Relaxed structures from a DFT study of COOH adsorbed on Mo(110) precovered with 2.9 (CH3)3CN per nm²

They can include metastable forms and reference structures, such as a clean host or a free molecule. Learned potentials proposed many of the starting structures, and made any amorphous part.

A slab (C21H46Mo100N5O2), relaxed in rev-vdW-DF2 with the first 50 atoms held:
174
Lattice="13.6343 0 0 -4.5448 12.8545 0 0 0 25" pbc="T T F"
Mo 0 0 6
Mo 2.727 0 6
Mo 5.454 0 6
Mo 8.181 0 6
Mo 10.907 0 6
Mo -0.909 2.571 6
Mo 1.818 2.571 6
Mo 4.545 2.571 6
Mo 7.272 2.571 6
Mo 9.998 2.571 6
Mo -1.818 5.142 6
Mo 0.909 5.142 6
Mo 3.636 5.142 6
Mo 6.363 5.142 6
Mo 9.089 5.142 6
Mo -2.727 7.713 6
Mo 0 7.713 6
Mo 2.727 7.713 6
Mo 5.454 7.713 6
Mo 8.181 7.713 6
Mo -3.636 10.284 6
Mo -0.909 10.284 6
Mo 1.818 10.284 6
Mo 4.545 10.284 6
Mo 7.272 10.284 6
Mo 0.909 1.286 8.226
Mo 3.636 1.286 8.226
Mo 6.363 1.286 8.226
Mo 9.089 1.286 8.226
Mo 11.816 1.286 8.226
Mo 0 3.856 8.226
Mo 2.727 3.856 8.226
Mo 5.454 3.856 8.226
Mo 8.181 3.856 8.226
Mo 10.907 3.856 8.226
Mo -0.909 6.427 8.226
Mo 1.818 6.427 8.226
Mo 4.545 6.427 8.226
Mo 7.272 6.427 8.226
Mo 9.999 6.427 8.226
Mo -1.818 8.998 8.226
Mo 0.909 8.998 8.226
Mo 3.636 8.998 8.226
Mo 6.363 8.998 8.226
Mo 9.089 8.998 8.226
Mo -2.727 11.569 8.226
Mo 0 11.569 8.226
Mo 2.727 11.569 8.226
Mo 5.454 11.569 8.226
Mo 8.181 11.569 8.226
Mo 5.443 0.013 10.413
Mo 9.98 2.547 10.414
Mo 1.83 2.567 10.4
Mo -3.627 10.293 10.447
Mo 4.553 10.276 10.439
Mo 7.281 10.254 10.445
Mo 6.379 12.839 10.449
Mo 2.738 0.015 10.473
Mo -0.908 2.569 10.464
Mo 4.539 2.559 10.471
Mo 7.277 2.576 10.479
Mo 0.911 5.139 10.461
Mo 3.641 5.146 10.478
Mo 6.365 5.129 10.451
Mo 9.091 5.146 10.465
Mo 11.803 5.158 10.462
Mo -0.004 7.727 10.453
Mo 2.742 7.706 10.454
Mo 5.48 7.698 10.456
Mo 8.181 7.707 10.472
Mo 10.891 7.716 10.471
Mo -0.912 10.287 10.485
Mo 1.809 10.295 10.46
Mo -4.544 12.85 10.464
Mo 3.623 12.852 10.456
Mo 9.144 1.242 12.606
Mo 0.935 1.321 12.64
Mo 3.648 1.29 12.606
Mo 11.786 1.328 12.644
Mo 0.035 3.836 12.574
Mo 5.46 3.859 12.576
Mo 10.947 3.853 12.65
Mo -0.887 6.399 12.621
Mo 1.748 6.462 12.627
Mo 10.017 6.479 12.624
Mo 0.965 8.987 12.622
Mo 3.652 8.986 12.558
Mo 6.342 9.002 12.619
Mo -2.737 11.581 12.593
Mo 2.747 11.569 12.564
Mo 5.469 11.558 12.561
Mo 8.188 11.585 12.643
Mo 6.367 1.266 12.661
Mo 2.703 3.833 12.658
Mo 8.162 3.826 12.671
Mo 4.5 6.378 12.685
Mo 7.261 6.389 12.663
Mo 9.104 9.041 12.675
Mo -1.797 9.103 12.66
Mo 0.052 11.618 12.663
N 13.179 0.383 13.925
N 7.735 8.011 13.926
N 7.829 2.121 13.951
N 3.004 5.459 13.961
N -0.304 9.978 13.951
O 11.353 6.304 14.342
C 11.442 4.955 14.393
H -3.465 11.578 15.328
C 13.268 0.348 15.416
C 7.864 2.023 15.443
H 0.801 4.646 15.42
C 2.859 5.363 15.448
H 6.801 5.977 15.447
C 7.688 7.975 15.423
H 1.35 8.433 15.407
C -0.144 10.02 15.44
H 2.043 10.073 15.438
H 8.891 0.093 15.474
H 1.795 0.354 15.517
H 2.795 3.18 15.494
H 0.935 6.419 15.46
H 5.531 8.273 15.468
H 0.568 12.079 15.473
H 2.574 12.826 15.48
H 0.4 2.377 15.555
H 10.008 2.38 15.561
H 4.424 3.878 15.641
O 11.765 4.539 15.643
H 8.573 5.998 15.627
H 9.048 9.662 15.609
H 6.464 9.775 15.573
H 7.571 11.371 15.572
H 5.7 2.068 15.65
H 12.268 2.26 15.703
H 6.488 3.672 15.69
H 9.025 3.849 15.689
H 3.37 7.464 15.722
H -1.22 8.149 15.714
H 9.835 8.062 15.695
H -1.186 11.917 15.703
H 6.593 12.852 15.684
C 1.379 5.484 15.839
C 1.224 9.444 15.824
H -2.233 9.61 15.827
C -3.586 12.561 15.824
C 7.971 0.552 15.869
C 3.376 4.008 15.935
H 4.738 6.335 15.897
C 7.645 6.521 15.906
C 6.436 8.724 15.895
C -0.218 11.465 15.943
C -0.422 1.771 15.97
C 6.58 2.623 16.014
C 9.076 2.788 15.978
C 8.944 8.634 15.991
C 7.55 12.394 15.975
C 3.67 6.479 16.108
C -1.253 9.187 16.081
H -1.717 5.342 16.192
H 1.278 5.465 16.938
H 1.318 9.38 16.921
H -3.53 12.405 16.914
H 7.979 0.471 16.968
H 3.306 3.937 17.033
H 7.532 6.477 17.002
H 6.359 8.699 16.994
H -0.074 11.498 17.036
H -0.331 1.762 17.069
H 6.585 2.597 17.115
H 9.12 2.724 17.077
H 8.902 8.676 17.092
H 7.601 12.34 17.075
H 3.532 6.47 17.202
H -1.152 9.179 17.179

A slab (C21H46Mo100N5O2), relaxed in rev-vdW-DF2 with the first 50 atoms held:
174
Lattice="13.6343 0 0 -4.5448 12.8545 0 0 0 25" pbc="T T F"
Mo 0 0 6
Mo 2.727 0 6
Mo 5.454 0 6
Mo 8.181 0 6
Mo 10.907 0 6
Mo -0.909 2.571 6
Mo 1.818 2.571 6
Mo 4.545 2.571 6
Mo 7.272 2.571 6
Mo 9.998 2.571 6
Mo -1.818 5.142 6
Mo 0.909 5.142 6
Mo 3.636 5.142 6
Mo 6.363 5.142 6
Mo 9.089 5.142 6
Mo -2.727 7.713 6
Mo 0 7.713 6
Mo 2.727 7.713 6
Mo 5.454 7.713 6
Mo 8.181 7.713 6
Mo -3.636 10.284 6
Mo -0.909 10.284 6
Mo 1.818 10.284 6
Mo 4.545 10.284 6
Mo 7.272 10.284 6
Mo 0.909 1.286 8.226
Mo 3.636 1.286 8.226
Mo 6.363 1.286 8.226
Mo 9.089 1.286 8.226
Mo 11.816 1.286 8.226
Mo 0 3.856 8.226
Mo 2.727 3.856 8.226
Mo 5.454 3.856 8.226
Mo 8.181 3.856 8.226
Mo 10.907 3.856 8.226
Mo -0.909 6.427 8.226
Mo 1.818 6.427 8.226
Mo 4.545 6.427 8.226
Mo 7.272 6.427 8.226
Mo 9.999 6.427 8.226
Mo -1.818 8.998 8.226
Mo 0.909 8.998 8.226
Mo 3.636 8.998 8.226
Mo 6.363 8.998 8.226
Mo 9.089 8.998 8.226
Mo -2.727 11.569 8.226
Mo 0 11.569 8.226
Mo 2.727 11.569 8.226
Mo 5.454 11.569 8.226
Mo 8.181 11.569 8.226
Mo -0.007 0.027 10.446
Mo 5.456 0.004 10.389
Mo 9.975 2.521 10.414
Mo 9.121 5.149 10.435
Mo 0.881 5.156 10.431
Mo 0.01 7.739 10.447
Mo 5.426 7.707 10.441
Mo 10.895 7.698 10.426
Mo 4.545 10.289 10.442
Mo 2.734 0.004 10.452
Mo 1.789 2.596 10.477
Mo 4.552 2.57 10.465
Mo 7.273 2.581 10.46
Mo 12.709 2.578 10.51
Mo -1.802 5.141 10.455
Mo 3.617 5.139 10.465
Mo 6.373 5.136 10.454
Mo 2.728 7.716 10.482
Mo 8.175 7.713 10.459
Mo -3.64 10.293 10.482
Mo -0.909 10.268 10.464
Mo 1.821 10.29 10.487
Mo 7.272 10.286 10.473
Mo 3.62 12.839 10.465
Mo 6.364 12.845 10.452
Mo 9.166 1.245 12.587
Mo 0.935 1.269 12.643
Mo 3.635 1.292 12.575
Mo 6.33 1.268 12.637
Mo 8.177 3.833 12.641
Mo 2.7 3.859 12.573
Mo 10.765 3.861 12.606
Mo 1.843 6.448 12.632
Mo 4.611 6.393 12.618
Mo 7.268 6.421 12.55
Mo -0.916 6.468 12.575
Mo 9.96 6.485 12.636
Mo -1.836 9.019 12.641
Mo 6.347 9.015 12.612
Mo -2.782 11.628 12.589
Mo 0.033 11.634 12.624
Mo 2.714 11.571 12.593
Mo 5.385 11.603 12.598
Mo 11.84 1.314 12.692
Mo 5.42 3.869 12.658
Mo 0.866 9.04 12.661
Mo 3.624 8.987 12.693
Mo 9.136 8.972 12.655
Mo 8.155 11.537 12.679
Mo 0.02 3.901 12.775
N 6.811 2.853 13.926
N 3.288 7.311 13.943
N -0.533 10.082 13.929
N -0.359 2.206 13.993
N 7.746 9.896 13.954
C 11.385 5.194 14.108
O -0.918 5.265 14.367
O 10.593 5.921 15.022
H -2.621 11.291 15.01
H 6.33 7.933 15.138
H 8.909 1.796 15.242
H 1.329 5.998 15.283
H 1.051 7.755 15.308
H 5.478 10.531 15.27
H -1.229 12.389 15.313
H 13.097 0.006 15.441
H 7.541 0.657 15.448
C 6.968 2.769 15.41
H 11.164 6.616 15.43
C 3.137 7.202 15.427
H -2.292 8.758 15.446
C 7.519 9.759 15.428
C -0.741 10.266 15.398
C -0.35 2.153 15.493
H 8.533 4.293 15.506
H 3.587 5.077 15.519
H 8.038 7.647 15.517
H 1.144 0.582 15.561
H 1.63 3.05 15.627
H 3.184 9.377 15.595
C -1.699 11.439 15.613
H 1.04 11.487 15.649
H 5.202 1.523 15.684
H 11.187 1.602 15.678
H 11.467 3.356 15.745
H 6.876 4.936 15.657
H 5.019 6.124 15.68
C 1.664 6.948 15.735
C 7.176 8.294 15.748
H 6.697 11.759 15.689
C 7.942 1.636 15.758
H 4.877 3.269 15.786
C 0.113 0.76 15.906
C 7.534 4.098 15.933
H 0.292 4.201 15.927
H -0.686 8.136 15.911
H 9.59 9.395 15.915
C 6.395 10.713 15.857
C 11.873 2.383 16.048
C 5.602 2.484 16.048
C 3.958 6.019 15.951
C -1.364 8.994 15.996
H 1.288 9.765 16.02
H 9.131 11.109 16.015
C 0.634 3.172 16.085
C 3.604 8.495 16.102
H 4.693 8.579 16.066
C 0.578 10.594 16.102
C 8.792 10.088 16.205
H -2.016 11.515 16.666
H 8.143 1.608 16.841
H 1.48 6.893 16.821
H 6.92 8.175 16.814
H 6.152 10.589 16.924
H 0.08 0.642 17.002
H 7.63 4.071 17.031
H 3.882 5.959 17.049
H 11.888 2.334 17.149
H 5.692 2.438 17.145
H -1.613 9.142 17.059
H 0.732 3.003 17.17
H 3.294 8.514 17.16
H 0.4 10.793 17.171
H 8.612 9.977 17.287

A slab (C21H46Mo100N5O2), relaxed in rev-vdW-DF2 with the first 50 atoms held:
174
Lattice="13.6343 0 0 -4.5448 12.8545 0 0 0 25" pbc="T T F"
Mo 0 0 6
Mo 2.727 0 6
Mo 5.454 0 6
Mo 8.181 0 6
Mo 10.907 0 6
Mo -0.909 2.571 6
Mo 1.818 2.571 6
Mo 4.545 2.571 6
Mo 7.272 2.571 6
Mo 9.998 2.571 6
Mo -1.818 5.142 6
Mo 0.909 5.142 6
Mo 3.636 5.142 6
Mo 6.363 5.142 6
Mo 9.089 5.142 6
Mo -2.727 7.713 6
Mo 0 7.713 6
Mo 2.727 7.713 6
Mo 5.454 7.713 6
Mo 8.181 7.713 6
Mo -3.636 10.284 6
Mo -0.909 10.284 6
Mo 1.818 10.284 6
Mo 4.545 10.284 6
Mo 7.272 10.284 6
Mo 0.909 1.286 8.226
Mo 3.636 1.286 8.226
Mo 6.363 1.286 8.226
Mo 9.089 1.286 8.226
Mo 11.816 1.286 8.226
Mo 0 3.856 8.226
Mo 2.727 3.856 8.226
Mo 5.454 3.856 8.226
Mo 8.181 3.856 8.226
Mo 10.907 3.856 8.226
Mo -0.909 6.427 8.226
Mo 1.818 6.427 8.226
Mo 4.545 6.427 8.226
Mo 7.272 6.427 8.226
Mo 9.999 6.427 8.226
Mo -1.818 8.998 8.226
Mo 0.909 8.998 8.226
Mo 3.636 8.998 8.226
Mo 6.363 8.998 8.226
Mo 9.089 8.998 8.226
Mo -2.727 11.569 8.226
Mo 0 11.569 8.226
Mo 2.727 11.569 8.226
Mo 5.454 11.569 8.226
Mo 8.181 11.569 8.226
Mo 5.454 0.017 10.436
Mo 10.931 0.006 10.389
Mo 0.919 5.128 10.408
Mo 6.349 5.153 10.396
Mo 2.721 7.705 10.445
Mo 10.877 7.698 10.433
Mo -3.618 10.287 10.434
Mo 4.561 10.321 10.418
Mo -1.808 12.827 10.441
Mo 8.183 0.007 10.461
Mo -0.904 2.581 10.472
Mo 1.826 2.568 10.485
Mo 4.535 2.57 10.465
Mo 7.263 2.586 10.458
Mo 10.008 2.567 10.465
Mo 3.64 5.14 10.477
Mo 9.069 5.141 10.462
Mo 11.813 5.138 10.466
Mo 0.004 7.709 10.485
Mo 5.435 7.721 10.495
Mo 8.182 7.718 10.465
Mo -0.882 10.273 10.475
Mo 1.836 10.27 10.522
Mo 7.286 10.284 10.47
Mo -4.542 12.85 10.462
Mo -0.959 6.411 12.546
Mo 0.972 1.224 12.587
Mo 6.401 1.241 12.587
Mo 9.102 1.307 12.561
Mo 11.799 1.269 12.632
Mo 5.448 3.889 12.639
Mo 8.159 3.851 12.58
Mo 1.815 6.368 12.594
Mo 7.254 6.36 12.633
Mo 10.006 6.424 12.646
Mo -1.836 8.978 12.621
Mo 6.395 8.977 12.596
Mo -2.777 11.596 12.602
Mo 5.481 11.603 12.603
Mo 8.171 11.557 12.581
Mo 3.654 1.264 12.665
Mo 0.011 3.833 12.654
Mo 2.679 3.843 12.67
Mo 10.877 3.877 12.656
Mo 4.568 6.409 12.66
Mo 0.882 8.937 12.748
Mo 9.117 8.991 12.67
Mo 3.718 9.093 12.726
Mo 0.001 11.555 12.657
Mo 2.709 11.625 12.661
N 12.244 2.865 13.924
N 8.554 7.388 13.939
N 4.173 2.873 13.951
N -0.567 9.998 13.955
N 4.131 10.765 13.988
C 3.056 7.673 14.106
O 1.738 7.591 14.4
O 3.88 6.917 14.969
H 5.961 1.261 15.138
H -2.997 10.357 15.123
H -2.081 11.888 15.151
H 0.472 1.52 15.294
H 6.505 6.24 15.33
H 6.249 12.025 15.265
H 8.577 0.275 15.357
H 3.419 0.759 15.448
C 4.367 2.713 15.427
C 12.34 2.789 15.413
H 6.545 2.933 15.407
H 3.333 6.193 15.357
C 8.402 7.306 15.429
H 6.336 8.005 15.399
C -0.842 10.125 15.419
H 12.589 0.62 15.523
H 0.435 4.119 15.519
H 8.737 5.158 15.538
H -1.629 8.089 15.512
H 6.407 10.262 15.454
C 4.339 10.972 15.464
H 10.413 1.8 15.649
H 10.228 6.13 15.646
C -2.162 10.883 15.608
H 0.339 11.934 15.629
C 5.783 2.197 15.707
H 10.328 3.576 15.708
H -1.133 4.953 15.657
H 8.506 9.472 15.657
H 2.545 12.204 15.654
C -0.505 1.536 15.81
H 2.324 2.108 15.837
H 4.899 4.793 15.77
C 6.923 7.155 15.783
C 5.831 11.142 15.779
C -0.582 4.043 15.943
C 9.168 6.084 15.949
H 1.236 10.43 15.943
C 3.616 12.257 15.889
C 3.342 1.72 15.977
C 10.928 2.704 16.008
H 3.143 4.414 15.961
H 0.077 8.234 15.984
H 10.041 8.615 15.961
C -0.904 8.725 16.048
H 2.815 9.486 15.979
C 4.174 4.054 16.138
C 8.956 8.565 16.093
H 4.477 8.907 16.142
C 0.273 10.932 16.081
C 3.828 9.779 16.277
H -2.41 11.022 16.674
H 5.917 1.96 16.776
H -0.32 1.512 16.896
H 6.784 7.102 16.876
H 5.977 11.272 16.865
H -0.502 4.008 17.041
H 9.122 6.04 17.05
H 3.729 12.422 16.973
H 3.508 1.54 17.052
H 10.977 2.671 17.109
H -1.203 8.788 17.106
H 4.309 3.938 17.225
H 8.742 8.556 17.174
H 0.086 11.045 17.162
H 3.816 10.038 17.348
